DFT results

Within LAK on r²SCAN geometries, an O atom (bonded to 1 In, 1 Ga and 1 Zn; 2.56 Å from the defect) at an O vacancy holding one H (charge -1; as H on metal; the missing O was bonded to 1 In, 1 Ga and 1 Zn; nearest metals In at 1.5 Å, Ga at 1.7 Å, Zn at 1.9 Å, Zn at 3.4 Å and Zn at 3.4 Å) in a-InGaZnO<sub>4</sub> (low density, 5.24 g/cc) (remark: such values missed their lab check; a learned potential made the glass; metals trap two of the electrons, and in HSE06 such forms are almost never as stable as charge +1) is found to have an electric quadrupole coupling constant C_Q of the O-17 nucleus of 4.43 MHz.